DFT results

- Ru(0001), with a quarter layer of O in hcp hollows (2×2), reaction MoCl5 → MoCl4* + Cl* at a full inhibitor layer of aniline (bound by aniline → C6H6N* + ½ H2; 4.0 per nm²), less one molecule per cell,, 1.76 nm² cell: r2SCAN+rVV10 (remark: not checked against measurements) energy of the transition state with respect to the separated reactants -2.79 eV, activation energy E_a referenced to the adsorbed state 0.91 eV, E_TS(inhibited) − E_TS(uninhibited), each at its best site 1.42 eV, reaction energy with the products still adsorbed, referenced to the separated reactants -2.83 eV
- clean (100)-oriented TiN surface, reaction ZnEt2 → ZnEt* + Et* (ZnEt2 = diethylzinc) at a full inhibitor layer of butanethiol (bound by BuSH → C4H9S* + ½ H2; 5.6 per nm²), less one molecule per cell,, 1.78 nm² cell: r2SCAN+rVV10 (remark: other bonds change too; the inhibitors move aside, over an unknown barrier; the reference layer relaxed to a lower form) transition-state Zn–C distance (reacting atoms) 2.25 Å, transition-state Zn–Ti distance (reacting atoms) 3.24 Å, transition-state C–Ti distance (reacting atoms) 2.42 Å
- a-SiO2 with an OH site density of 4.1 sites/nm², reaction O-[C6H15Si]* + HfCl4 → O-HfCl3* + [C6H15Si]Cl at a full inhibitor layer of (tert-butyl)(dimethylamino)dimethylsilane (bound by SiMe2(tBu)(NMe2) + H* → SiC6H15* + C2H7N; 2.1 per nm²), 1.45 nm² cell: rev-vdW-DF2//r2SCAN+rVV10 (remark: not checked against measurements; one patch of a glass that a learned potential made; the slab has a lower form) energy of the transition state with respect to the separated reactants 1.85 eV, activation energy E_a referenced to the adsorbed state 2.38 eV, reaction energy with the products still adsorbed, referenced to the separated reactants 0.11 eV, reaction energy including product desorption, relative to the separated reactants 0.00 eV
- amorphous HfO2 with 6.7 OH per nm², reaction O-[C3H9Si]* + HfCpCl3 → O-Hf(C5H5)Cl2* + [C3H9Si]Cl (HfCpCl3 = trichloro(cyclopentadienyl)hafnium) at a full inhibitor layer of (dimethylamino)trimethylsilane (bound by SiMe3(NMe2) + H* → SiC3H9* + C2H7N; 2.5 per nm²), 1.19 nm² cell, gas at 10 Pa: transition-state theory on rev-vdW-DF2//r2SCAN+rVV10 (remark: not checked against measurements; one patch of a glass that a learned potential made; with estimated vibrations) log10(r_net / s⁻¹) per site at 150 °C, competing reactions neglected -24.4, log10(r_net / s⁻¹) per site at 250 °C, competing reactions neglected -20.3, log10(r_net / s⁻¹) per site at 350 °C, competing reactions neglected -17.6
- clean (111) facet of Cu, reaction [C2H2N3]* + Ru(tmm)(CO)3 → [C2H2N3]Ru(tmm)(CO)2* + CO (Ru(tmm)(CO)3 = tricarbonyl(trimethylenemethane)ruthenium) at a full inhibitor layer of 1,2,4-triazole (bound by triazole → C2H2N3* + ½ H2; 5.4 per nm²), 1.48 nm² cell, gas at 10 Pa: transition-state theory on rev-vdW-DF2//r2SCAN+rVV10 (remark: not checked against measurements; an unconfirmed saddle; with estimated vibrations) log10(r_net / s⁻¹) per site at 150 °C, competing reactions neglected -11.9, log10(r_net / s⁻¹) per site at 250 °C, competing reactions neglected -9.8, log10(r_net / s⁻¹) per site at 350 °C, competing reactions neglected -8.4
- amorphous Si3N4, surface groups: 4.3 NH2/nm² + 4.3 NH/nm², reaction N-H* + Ru(EtCp)2 → N-Ru(EtCp)* + EtCpH (Ru(EtCp)2 = bis(ethylcyclopentadienyl)ruthenium) at a full inhibitor layer of phenol (bound by phenol → C6H5O* + H*; 1.7 per nm²), 1.16 nm² cell: HSE06-D3(BJ)//r2SCAN+rVV10 (remark: not checked against measurements; its edge-sharing tetrahedra may be unusually reactive; one patch of a glass that a learned potential made; the slab has a lower form) energy of the transition state with respect to the separated reactants 1.79 eV, activation energy E_a referenced to the adsorbed state 3.00 eV, E_TS(inhibited) − E_TS(uninhibited), each at its best site 0.12 eV, reaction energy with the products still adsorbed, referenced to the separated reactants 1.04 eV, reaction energy including product desorption, relative to the separated reactants 1.81 eV
- clean (110) facet of W, MoCl5 adsorbed on a full inhibitor layer of CF3C2H4SH (bound by CF3C2H4SH → C3H4SF3* + ½ H2; 6.1 per nm²), less one molecule per cell,, 1.48 nm² cell: transition-state theory on optB88-vdW//r2SCAN+rVV10 (remark: not checked against measurements; it binds more strongly between the inhibitors; the reference layer relaxed to a lower form; with estimated vibrations) 250 °C rate constant for desorption as the intact molecule, as log10(k/s⁻¹) 12.0, 400 °C rate constant for desorption as the intact molecule, as log10(k/s⁻¹) 13.1